formula; case; functional; remark; kinetic energy of the departing fragment along the surface normal at t = 113.55 fs [eV]; kinetic energy of the departing fragment along the surface normal at t = 142.77 fs [eV]; kinetic energy of the departing fragment along the surface normal at t = 171.8 fs [eV]; kinetic energy of the departing fragment along the surface normal at t = 198.38 fs [eV]; kinetic energy of the departing fragment along the surface normal at t = 234.59 fs [eV]
fluorine-modified monoclinic HfO2(-111) (formerly bare, O substituted by 2 F, 5.3 per nm²); recoil ejection of HfF from the surface, E_recoil = 20.54 eV applied to HfF as a whole along the outward surface normal, 3 Hf-O and 4 Hf-F surface bonds, Hf 1.86 Å below the topmost atom, 1.31 nm² cell, 0 K, single trajectory, desorbing fragment = kicked atoms and any ligands dragged along, minus those lost; r2SCAN molecular dynamics; may be off, as the trajectory didn't conserve energy well; 3.54; 2.99; 3.55; 2.30; 2.22